We ran r2SCAN+rVV10 on the (100) surface of SiTe (space group Fm-3m) and found that its WF is 4.09 eV.

When the (10-11) surface of In4Pt3 (space group R-3m) is calculated with DFT-r2SCAN, the WF is 4.14 eV.

We ran DFT-r2SCAN on the (01-12) surface of Al5Mn (space group R-3c) and found that its WF is 4.19 eV.

When the (211) surface of Sn2Mn (space group I4/mcm) is calculated with DFT-r2SCAN, the WF is 4.21 eV.

We ran r2SCAN+rVV10 on the (102) surface of NiLaAs2 (space group P4/nmm) (treated as non-magnetic) and found that its WF is 3.77 eV.

When the (116) surface of Ni3Mn (space group I4/mmm) is calculated with DFT-r2SCAN, the WF is 4.47 eV.

We ran DFT-r2SCAN on the (041) surface of ZnPd5Mn2 (space group Pbam) and found that its WF is 4.60 eV.

When the (310) surface of Zn5Hf3 (space group Cmcm) is calculated with DFT-r2SCAN, the WF is 4.32 eV.